First-principles data

Calculations on InSbGeTe4 (R3m) with SCAN (remark: doubtful: it includes the strain energy of another functional's geometry) yield a formation energy of -0.15 eV per atom.
With HSE, we obtain for Fr4TlBr5 (francium thallium bromide) (I4) (remark: doubtful: it includes the strain energy of another functional's geometry) a formation energy of -1.70 eV per atom.
Calculations on the Co-Pd-Ni compound Co3PdNi (R3m) with r²SCAN yield a formation energy of 0.06 eV per atom.
Calculations on the Ta-W-Mo compound Ta2WMo8 (C2/m) with MACE-MPA-0 (machine-learned potential) yield a formation energy of -0.08 eV per atom.
With optB86b-vdW, we obtain for Ga6AlN7 (gallium aluminum nitride) (R3m) (remark: doubtful: it includes the strain energy of another functional's geometry) a formation energy of -0.76 eV per atom.
With rMS-RPBEl, we obtain for Ag2Au2GeSb3 (P4/mmm) (remark: doubtful: it includes the strain energy of another functional's geometry) a formation energy of 0.08 eV per atom.
With HSE, we obtain for the Ba-Ir-Pd-In compound Ba2IrPdIn4 (Amm2) (remark: doubtful: it includes the strain energy of another functional's geometry) a formation energy of -0.59 eV per atom.
Calculations on MgV2Cl6 (magnesium vanadium chloride) (C2/m) with rVV10 (remark: not the ground state) yield a formation energy of -1.60 eV per atom.
Calculations on ordered Hf0.5Ti0.5V5 (C2/m) with SOGGA yield a formation energy of 0.09 eV per atom.
Calculations on Ag2CdSiS4 (Pmn21) with SOGGA (remark: doubtful: it includes the strain energy of another functional's geometry) yield a formation energy of -0.43 eV per atom.
Calculations on LiPdH (lithium palladium hydride) (P4/mmm) with PET-MAD-S 1.6 (machine-learned potential) yield a formation energy of -0.38 eV per atom.
Calculations on RuCo2Ni2Si10 (ruthenium cobalt nickel silicide) (I4/mmm) with GGA-PBEsol yield a formation energy of -0.51 eV per atom.